DFT results

r2SCAN predicts that MgRhSi [#62] has a net moment of 0.0 μB per atom.
r²SCAN+rVV10 gives anti-Ruddlesden–Popper Ba<sub>4</sub>As<sub>2</sub>O [#139] a density of 5.23 g/cm³, an energy above competing phases of -26 meV/atom and a cohesive energy of 4.36 eV/atom.
r2SCAN predicts that CsRh<sub>2</sub>P<sub>2</sub> [#139] has a net moment of 0.0 μB per atom.
r2SCAN predicts that BaBe<sub>2</sub>(PO<sub>4</sub>)<sub>2</sub> [#14] has a net moment of 0.0 μB per atom.